Simulation summary

Formula	System	Method	Remark	Interlayer binding energy (per interface) [meV/Å²]
8-monolayer-thick WS$_2$ film with AbA BcB CaC AbA BcB CaC AbA BcB stacking order	bottom-up stacking notation, uppercase anions	r²SCAN+rVV10	not checked against measurements	22.47